r2SCAN+rVV10 run on an α-In2Se3-type monolayer of In2Se3, uniform polarization reversal at fixed lattice, at the transition state (remark: not checked against measurements) finished: shortest In-Se distance (In with 4 neighbors) = 2.53 Å, longest In-Se distance (In with 4 neighbors) = 2.66 Å, shortest In-Se distance (In with 6 neighbors) = 2.63 Å, longest In-Se distance (In with 6 neighbors) = 3.15 Å